Calculated properties

1. beta-Ga2O3, K on the Ga site, charge -1, spin 1/2, on the Ga site with 6 O at a mean 2.00 Å, about C1 symmetry, nucleus: Ga with 4 O at 1.81 to 1.91 Å, 1.91 Å from the atom with the most spin: PBEsol on HSE06 geometries (remark: this charge is never the stable one) e²qQ/h for ⁶⁹Ga 21.3 MHz, spin-up minus spin-down electron count in the atom's Voronoi cell -0.003 electrons
2. GaN, Nb on the Ga site, charge +1, spin 1/2, about C1 symmetry, nucleus: Ga with 4 N at 1.92 to 1.97 Å, 3.24 Å from the atom with the most spin: DD-PBE0 on HSE06 geometries e²qQ/h for ⁶⁹Ga 13.2 MHz, spin-up minus spin-down electron count in the atom's Voronoi cell 0.009 electrons